Calculated properties

compound  system  theory  remark  C 1s binding energy shift with respect to C bound to 3 H and one In in gaseous trimethylindium [eV]  initial-state part of the C 1s shift (relative to C bonded to 3 H and In in gaseous InMe3) [eV]  final-state (screening) part of the C 1s shift (relative to C bonded to 3 H and In in gaseous InMe3) [eV]
α-cristobalite SiO2(101) with 4.9 single silanols per nm²  C atom (in C2H6InO3; bonded to 3 H and In) of the adsorbed product of the step O-InMe2* + O3 → O-InMe(OOOMe)* (earlier: InMe3 binds at O-H and loses Me as CH4), coverage 0.61 per nm²  r2SCAN ΔSCF on r2SCAN+rVV10 geometries  not checked against measurements; the product may have lower forms  0.55  1.15  -0.60